DFT results

When Mo(CO)6 adsorbed on a full inhibitor layer of butyltrihydroxysilane (bound by Si(nBu)(OH)3 + H* → SiC4H11O2* + H2O; 2.8 per nm²), less one molecule per cell, on amorphous SiO2 with 4.1 OH per nm² (1.45 nm² cell, gas at 10 Pa) is calculated with transition-state theory on ωB97M-V//r2SCAN+rVV10 (remark: not checked against measurements; one patch of a glass that a learned potential made; the slab has a lower form; with estimated vibrations), the log10 of the equilibrium fractional coverage by the intact molecule, ignoring reactions (250 °C) is -5.0.
When bis(2,4-dimethylpentadienyl)ruthenium adsorbed on a full inhibitor layer of acetic acid (bound by AcOH + NH2* → C2H3O2* + NH3; 4.3 per nm²), less one molecule per cell, on amorphous Si3N4 with 4.3 NH2 and 4.3 NH per 100 Å² of surface (cell footprint 1.16 nm², gas pressure set to 10 Pa) is calculated with transition-state theory on r2SCAN+rVV10 (remark: not checked against measurements; one patch of a glass that a learned potential made; the slab has a lower form; with estimated vibrations), the log10 of the equilibrium fractional coverage by the intact molecule, ignoring reactions (250 °C) is -7.3.
We ran transition-state theory on r2SCAN+rVV10 on Mo(C6H6)2 adsorbed on a full inhibitor layer of (dimethylamino)trimethylsilane (bound by SiMe3(NMe2) + H* → SiC3H9* + C2H7N; 2.7 per nm²) on amorphous Al2O3 with 7.2 OH/nm² (cell footprint 1.11 nm², gas pressure set to 10 Pa) (remark: not checked against measurements; a structure isn't fully relaxed; one patch of a glass that a learned potential made; the slab has a lower form; with estimated vibrations) and found that its log10 of the equilibrium fractional coverage by the intact molecule, ignoring reactions (250 °C) is -7.3.
We ran transition-state theory on rev-vdW-DF2//r2SCAN+rVV10 on H2 adsorbed on a full inhibitor layer of aniline (bound by aniline → C6H6N* + ½ H2; 2.6 per nm²) on clean (110) facet of Mo (cell footprint 1.54 nm², gas pressure set to 10 Pa) (remark: r2SCAN+rVV10 missed its lab check on layers' densities and losses) and found that its log10 of the equilibrium fractional coverage by the intact molecule, ignoring reactions (250 °C) is -7.3.